First-principles data

At the r²SCAN+rVV10 level, monoclinic Bi1 Se2 (C2/m, monoclinic) shows a mean on site force constant (Bi) of 93 N/m and a mean on site force constant (Se) of 89 N/m.